transition-state theory on r2SCAN+rVV10 with RPBE's prefactor gives a single Ru adatom on two layers of pseudomorphic Ni on Co(0001) (remark: not checked against measurements; the added element's arrangement is assumed; only a scale, as the barrier is under 3 kT) an adatom hop rate per path along the easy diffusion direction at 100 °C of 1.7e+11 s⁻¹, an adatom hop rate per path along the easy diffusion direction at 250 °C of 3.5e+11 s⁻¹ and an adatom hop rate per path along the easy diffusion direction at 400 °C of 5.3e+11 s⁻¹.
transition-state theory on r2SCAN+rVV10 predicts that an isolated Co adatom on Ru(0001) covered with 0.25 ML of C (remark: not checked against measurements; the added element's arrangement is assumed) has an adatom hop rate per path along the easy diffusion direction at 25 °C of 120000 s⁻¹, an adatom hop rate per path along the easy diffusion direction at 100 °C of 4e+06 s⁻¹, an adatom hop rate per path along the easy diffusion direction at 250 °C of 2.1e+08 s⁻¹ and an adatom hop rate per path along the easy diffusion direction at 400 °C of 1.9e+09 s⁻¹.
transition-state theory on RPBE with r2SCAN+rVV10's prefactor predicts that a single Ir adatom on Cu(111) under 3% of biaxial tension (remark: not checked against measurements; functionals disagree on its spin; only a scale, as the barrier is under 3 kT) has an adatom hop rate per path along the easy diffusion direction at 100 °C of 1.4e+11 s⁻¹, an adatom hop rate per path along the easy diffusion direction at 250 °C of 2.9e+11 s⁻¹ and an adatom hop rate per path along the easy diffusion direction at 400 °C of 4.3e+11 s⁻¹.
transition-state theory on RPBE with r2SCAN+rVV10's prefactor predicts that the Cu monomer on W(110) with a quarter of the first-layer atoms replaced by In (remark: not checked against measurements; the added element's arrangement is assumed) has an adatom hop rate per path along the easy diffusion direction at 25 °C of 8.6 s⁻¹, an adatom hop rate per path along the easy diffusion direction at 100 °C of 1800 s⁻¹, an adatom hop rate per path along the easy diffusion direction at 250 °C of 840000 s⁻¹ and an adatom hop rate per path along the easy diffusion direction at 400 °C of 2.5e+07 s⁻¹.
transition-state theory on PBEsol with r2SCAN+rVV10's prefactor gives the Cu monomer on Ta(110) with a quarter of the first-layer atoms replaced by Al (remark: not checked against measurements; the added element's arrangement is assumed) an adatom hop rate per path along the easy diffusion direction at 25 °C of 4500 s⁻¹, an adatom hop rate per path along the easy diffusion direction at 100 °C of 240000 s⁻¹, an adatom hop rate per path along the easy diffusion direction at 250 °C of 2.2e+07 s⁻¹ and an adatom hop rate per path along the easy diffusion direction at 400 °C of 2.7e+08 s⁻¹.
transition-state theory on r2SCAN+rVV10 predicts that a H adatom on Mo(110) (remark: this method missed its lab check on barriers) has an adatom hop rate per path along the easy diffusion direction at 25 °C of 2.3e+11 s⁻¹ and an adatom hop rate per path along the easy diffusion direction at 100 °C of 5.3e+11 s⁻¹.